CuAlSSe (I2₁2₁2₁, #24), biaxial ε_∥ = +3%, (010) plane / PBEsol+U / calculated band gap: 1.84 eV
ZrTaPd₈ (Cmmm, #65) / MACE-MPA-0 (machine-learned potential) (remark: without LO-TO splitting) / highest zone-center phonon: 199 cm⁻¹
Ti₃TaCo₄Al₄ (Pmm2, #25) / r²SCAN (remark: doubtful: it includes the strain energy of another functional's geometry) / formation energy: -0.21 eV per atom
SrNiCoSn₂ (P4/nmm, #129), biaxial ε_∥ = -0.5%, (001) plane / GGA-PBEsol / volume: 20.1 Å³ per atom
Ir₈AgAu (P2/m, #10) / HSE (remark: without LO-TO splitting) / highest zone-center phonon: 234 cm⁻¹
Re₅Ag₃ (Cmm2, #35), lattice parameters set to Nb₅Ag₃ values / r2SCAN+SOC / calculated band gap: 0.00 eV
Cd₂Zn₄S₂TeSe₃ (Cm, #8), +1% [001] uniaxial strain / r²SCAN / calculated band gap: 1.24 eV
PoPBr (P3m1, #156) / vdW-DF-cx / bulk modulus: 48 GPa
Al2PSb (Fdd2), I-4 order / r²SCAN / energy relative to the I-42d order: 0.000 meV/atom
γ-magnesium orthogermanate / LDA / calculated smallest direct gap: 3.302 eV; vs measured: Mg2GeO4 (spinel, Fd-3m): optical gap 5.1 eV (film, spectroscopic ellipsometry)
TaNb2CrN4 (R3m) / GGA-PBEsol / volume: 10.1 Å³ per atom
MgCoSn (P4/nmm, #129) / r²SCAN / density of states within about 0.2 eV of the Fermi level: 0.489 states/eV per atom / spin polarisation near the Fermi level: 11.90 % / largest spin moment on one atom: 0.773 μB